DFT results

According to r²SCAN+rVV10//rev-vdW-DF2, incoming C atom adsorbed on Rh(111) with 13.9 O per nm² already on the surface (1.01 nm² cell) (remark: the same calculation in rev-vdW-DF2 missed its lab check on clean surfaces; an adsorbed atom has sunk below the surface; the slab's lower magnetic state isn't used) has a ΔE_form (ref. CH4(g) and H2(g)) of 1.96 eV and an adsorption energy difference from the bare surface (positive if weaker) of 0.56 eV.
According to r²SCAN+rVV10//rev-vdW-DF2, P2 on Ni/Si-terminated NiSi(111) (remark: the same calculation in rev-vdW-DF2 missed its lab check) has a ΔE_form (ref. PH3(g) and H2(g)) of -1.87 eV.
According to HSE06, F on O's site in amorphous In-Zn oxide (In:Zn = 1:5) (at an O site originally bonded to Zn at 1.95 Å, Zn at 1.96 Å, Zn at 1.96 Å, Zn at 2.01 Å, Fermi level at the conduction band minimum, against ½F2 and ½O2) (remark: a learned potential made the glass; not checked against measurements; one site in one model; includes a lasting rearrangement of the glass) has a ΔE_f (charge -1) of 1.87 eV.
According to HSE06, chlorine interstitial (Cl_i) in a-In-Ga-Zn-O with In:Ga:Zn = 1:4:1 (at a site where it rests at charge -1 as a chloride ion, with Cl bonded to Zn at 2.46 Å, In at 2.79 Å, In at 2.89 Å, Fermi level at the conduction band minimum, against ½Cl2) (remark: a learned potential made the glass; not checked against measurements; one site in one model; includes a lasting rearrangement of the glass) has a ΔE_f (charge -1) of -0.49 eV.
According to optB88-vdW//rev-vdW-DF2, MoF2/t-MoSi2(112) (Si-terminated) (remark: the same calculation in rev-vdW-DF2 missed its lab check; the surface itself rearranges; some starts fell apart, so it may be short-lived) has a ΔE_f (vs. Mo(s), HF(g), H2(g)) of -0.97 eV.
According to optB88-vdW//rev-vdW-DF2, cyclo[C(CHC)CHCHCHCH] adsorbed on Mo(110) (remark: the same calculation in rev-vdW-DF2 missed its lab check) has a ΔE_form (ref. CH4(g) and H2(g)) of 5.42 eV.
According to DD-PBE0, an interstitial O2 in amorphous InGaZnO_x (In:Ga:Zn = 1:1:2) (at a site beside a void where it rests at charge 0 as a triplet O2 molecule, with O bonded to no metal, and O bonded to no metal, Fermi level at the conduction band minimum, against O2 gas) (remark: a learned potential made the glass; not checked against measurements, and a related check on crystals missed; without dispersion; one site in one model) has a ΔE_f (charge 0) of 1.25 eV, a ΔE_f (charge -1) of 0.27 eV and a ΔE_f (charge -2) of -0.20 eV.
According to optB88-vdW//rev-vdW-DF2, CHCHCHC on O-precovered Ru(0001) (11.8 O/nm²) (1.02 nm² cell) (remark: the same calculation in rev-vdW-DF2 missed its lab check on clean surfaces) has a ΔE_form (ref. CH4(g) and H2(g)) of 5.56 eV and an adsorption energy difference from the bare surface (positive if weaker) of 2.35 eV.
At the HISS level, interstitial Cl in amorphous In-Zn oxide (In:Zn = 1:1) (at a site where it rests at charge -1 as a chloride ion, with Cl bonded to Zn at 2.56 Å, In at 2.62 Å, In at 2.80 Å, Fermi level at the conduction band minimum, against ½Cl2) (remark: a learned potential made the glass; not checked against measurements; one site in one model; includes a lasting rearrangement of the glass) shows a ΔE_f (charge -1) of -0.61 eV.
According to HISS, V_O defect in the interface region of a-Al2O3 on a-InGaZn4O7 (3.0 Å into the amorphous Al2O3 from interface 1, at a site bonded to 3 Al, Fermi level at the VBM of amorphous InGaZn4O7, against O2 molecules) (remark: one site in one model; includes a wider rearrangement of the stack; not converged with the cell's size; not checked against measurements) has a ΔE_f, charge state +1 of 4.07 eV.
According to RPBE//rev-vdW-DF2, cyclo-C(CH2CH3)CH2CH2CH2CH2_ads at the Co(0001) surface (remark: the same calculation in rev-vdW-DF2 missed its lab check) has a ΔE_form (ref. CH4(g) and H2(g)) of 7.57 eV.
At the HISS level, fluorine incorporated in place of oxygen in the amorphous InGaZnO4 network (at an O site originally bonded to Zn at 1.97 Å, In at 2.06 Å, In at 2.20 Å, In at 2.21 Å, Fermi level at the conduction band minimum, against ½F2 and ½O2) (remark: a learned potential made the glass; not checked against measurements; one site in one model; the ion has left its site, so it's more like an interstitial near a neutral vacancy) shows a ΔE_f (charge -1) of -0.62 eV.
According to RPBE//rev-vdW-DF2, TiI adsorbed on Al-terminated γ-TiAl(110) (remark: the same calculation in rev-vdW-DF2 missed its lab check) has a ΔE_f (vs. Ti(s), HI(g), H2(g)) of -1.56 eV.
At the r2SCAN level, interstitial O in amorphous In-Ga-Zn oxide (In:Ga:Zn = 2:1:3) (at a site where it rests at charge 0 as a peroxide ion, with O bonded to Zn at 2.14 Å, In at 2.27 Å, In at 2.34 Å, and O bonded to Zn at 2.06 Å, Zn at 2.07 Å, Ga at 2.23 Å, Fermi level at the conduction band minimum, against ½O2) (remark: a learned potential made the glass; not checked against measurements, and a related check on crystals missed; one site in one model) shows a ΔE_f (charge 0) of -0.11 eV.
At the HSE06 (relaxed in HSE06) level, chlorine incorporated in place of oxygen in the amorphous In2O3 network (at an O site originally bonded to In at 2.04 Å, In at 2.05 Å, In at 2.10 Å, Fermi level at the conduction band minimum, against ½Cl2 and ½O2) (remark: a learned potential made the glass; not checked against measurements; one site in one model; may include the glass's own relaxation; includes a lasting rearrangement of the glass) shows a ΔE_f (charge +1) of 1.22 eV.
According to HSE06, V_O defect in the interface region of a-HfO2 on a-InGaZnO4 (6.3 Å into the amorphous InGaZnO4 from interface 1, at a site bonded to 2 Ga + 1 In, Fermi level at the VBM of amorphous InGaZnO4, against O2 molecules) (remark: one site in one model; includes a wider rearrangement of the stack; not converged with the cell's size; not checked against measurements) has a ΔE_f, charge state 0 of 3.65 eV.